First-principles data

Q: What does transition-state theory on HSE06-D3(BJ)//r2SCAN+rVV10 give for the etch step (*O)SiF3 + HF(g) → *OH + SiF4(g) (HF breaking the last Si-O back bond, with a neighbouring group of the surface as the proton's relay; once the site has reacted with 2 HF) on amorphous SiO$_2$ surface with 1.4 free OH/nm² (at the Si that starts bonded to F at 1.56, F at 1.57, F at 1.58 and O at 1.59 Å, whose 1.59 Å bond breaks, 1.45 nm² cell) (remark: r2SCAN+rVV10 missed its lab check on barriers; a lower path may exist; one patch of a glass that a learned potential made; one site of one small amorphous model; the surface is metastable, as it has a lower form)?
A: The base-10 logarithm of the reaction rate in s⁻¹ per unoccupied site, starting from the gaseous reactant at 1 Torr and 25 °C is -24.5, the base-10 logarithm of the reaction rate in s⁻¹ per unoccupied site, starting from the gaseous reactant at 1 Torr and 250 °C is -13.0, the base-10 logarithm of the reaction rate in s⁻¹ per unoccupied site, starting from the gaseous reactant at 1 Torr and 600 °C is -6.9, the base-10 logarithm of the first-order rate constant in s⁻¹ for reaction of the adsorbed reactant at 25 °C is -20.9, the base-10 logarithm of the first-order rate constant in s⁻¹ for reaction of the adsorbed reactant at 250 °C is -6.8 and the base-10 logarithm of the first-order rate constant in s⁻¹ for reaction of the adsorbed reactant at 600 °C is 0.7.

Task: estimate the transition-state theory on RPBE//r2SCAN+rVV10 result for the etch step (*Si)GeF3 + HCl(g) → *SiH + GeClF3(g) (HCl breaking the last Ge-Si back bond) on Si(111):H (1 H per top Si) (1.15 nm² cell) (remark: r2SCAN+rVV10 missed its lab check on barriers; a lower path may exist).
Answer: base-10 logarithm of the reaction rate in s⁻¹ per unoccupied site, starting from the gaseous reactant at 1 Torr and 25 °C -34.3, base-10 logarithm of the reaction rate in s⁻¹ per unoccupied site, starting from the gaseous reactant at 1 Torr and 250 °C -18.5 and base-10 logarithm of the reaction rate in s⁻¹ per unoccupied site, starting from the gaseous reactant at 1 Torr and 600 °C -9.9